Calculated properties

## In$_{4}$Se$_{3}$S (space group Pm$\bar{3}$m)
r2SCAN meta-GGA results
density of states within about 0.2 eV of the Fermi level: 0.477 states/eV per atom

## CdInAlO$_{4}$ (space group Imma)
DFT (PBE) results
electron effective mass: 0.21 electron masses

## Cd3Zn5 (space group Pmm2)
DFT (PBEsol) results
volume: 16.9 Å³ per atom

## NiZn2O3 (space group Cm)
SevenNet-l3i5 (machine-learned potential) results
remark: not the ground state
volume: 12.4 Å³ per atom

## AlInAu2Sb4 (space group P222), on the lattice of AlInGa2Sb4
optB88-vdW results
density of states within about 0.2 eV of the Fermi level: 0.584 states/eV per atom

## NaBiHfTiO$_{6}$ (space group F$\bar{4}$3m)
DFT (PBEsol) results
volume: 12.5 Å³ per atom

## KBiO2 (space group R-3m)
PBE+D3(BJ) results
elastic Debye temperature: 314.1 K

## MgLi$_{2}$ (space group Fd$\bar{3}$m), +1% biaxial strain in the (001) plane
MEAM (force field) results
remark: without LO-TO splitting
highest zone-center phonon: 411 cm⁻¹